First-principles data

GeSi₅C₅Sn (Pm), bismuth incorporated on the tin sublattice, 1 out of 4 by r²SCAN+SOC (remark: doubtful: it includes the strain energy of another functional's geometry) -> substitution energy 2.9 eV